Computed values

PBEsol run on NiIr2Si2 in P-3m1 finished: bulk modulus B0 = 232 GPa
PBEsol run on Ag2CuAu9 in C2/m finished: DOS near EF (about ±0.4 eV) = 0.273 states/eV per atom
HSE06 run on Zr3TaNb8 in R3m, +1% biaxial strain in the (10-10) plane, other dimensions held finished: computed Eg = 0.00 eV
PBEsol run on Sc5AsS4 in #71 finished: DOS near EF (about ±0.2 eV) = 0.445 states/eV per atom, VRH shear modulus G = 59.12 GPa, VRH-averaged elastic modulus E = 149.5 GPa, ν_VRH = 0.264, isotropic aggregate VP = 6.760 km/s, isotropic aggregate VS = 3.827 km/s
r²SCAN run on Cs2KMoCl6 in #225 finished: bulk modulus B0 = 21 GPa
r²SCAN run on NbFe2Al in #123 (remark: without LO-TO splitting) finished: highest-frequency Γ mode without LO–TO splitting = 400 cm^-1
HSE06+D3(BJ) run on TeSe2 in #205 finished: DOS near EF (about ±0.4 eV) = 0.138 states/eV per atom, E − E(P41212) = 61.07 meV per atom
MS-PBEl run on Ca2Ag2MnNi7 in Pm (remark: doubtful: it includes the strain energy of another functional's geometry) finished: heat of formation = 0.00 eV per atom